Calculated properties

At the DFT-r2SCAN level, MgK2ZnH5F (I4mm) shows an average electron effective mass of 0.38 mₑ.
At the rVV10 level, Se4O9 (R-3) shows an average volume per atom of 13 Å³ per atom.
At the DFT-HSE06 level, Cs2NaIrCl6 (Fm-3m) (-0.8% uniaxial strain along [110]) shows a computed Eg (direct) of 3.071 eV.
At the HSE06+D3(BJ) level, As2OSe2 (C2/m) shows a computed band gap Eg of 1.2 eV.
At the DFT-r2SCAN level, SbOBr (P4/nmm) shows a computed Eg (direct) of 2.493 eV.
According to SOGGA11, Mg4SnSiO8 (F-43m) has an average volume per atom of 11 Å³ per atom.
At the rVV10 level, NbBSe (R-3m) (-0.75% uniaxial strain along [1-100]) (remark: without LO-TO splitting) shows an ω_max(Γ) of 648 cm⁻¹.
According to PET-MAD-S 1.6 (machine-learned potential), MoNbCSn (P-3m1) has a Voigt–Reuss–Hill shear modulus of 74.85 GPa, an E_VRH of 191.9 GPa, a C11 of 228.4 GPa, a C12 of 90.61 GPa, a C13 of 106.0 GPa and a C33 of 263.1 GPa.
According to BEEF-vdW, SrGeCl6 (Fm-3m) (remark: without LO-TO splitting) has an ω_max(Γ) of 315 cm⁻¹.
According to DFT-HSE06, B1 ZrN (-2.4% biaxial strain in the (111) plane) has a lowest zone-center optical phonon frequency (negative if imaginary) of 528.2 cm⁻¹.
At the DFT (LDA) level, Ti2BiAs3 (Fmm2) shows a near-Fermi-level density of states (DOS, window half-width ≈ 0.4 eV) of 0.323 states/eV per atom.
At the DFT-HSE06 level, In2Al3P3Sb2 (R3m) shows a computed Eg (direct) of 0.464 eV and an orientationally averaged effective hole mass (harmonic average) of 0.218 mₑ.
At the PET-OMat-S (machine-learned potential) level, BaNiCuSi (P-6m2) shows an average volume per atom of 21 Å³ per atom.
At the DFT-PBEsol level, TiRh3 (Pm-3m) (+3% uniaxial strain along [001], other dimensions held) (remark: without LO-TO splitting) shows an ω_max(Γ) of 208 cm⁻¹.
At the DFT-PBEsol level, Mg2TaO3 (C2/m) (remark: doubtful: it relaxed to a cell whose proportions differ from the given one's by over 8%) shows a computed band gap Eg of 0.0 eV.
According to DFT-PBEsol, cubic AlAs (-3% uniaxial strain along [110]) has a strain-induced change in total energy of 7.118 meV/atom and a uniaxial stress (+ tensile, − compressive) of -3.369 GPa.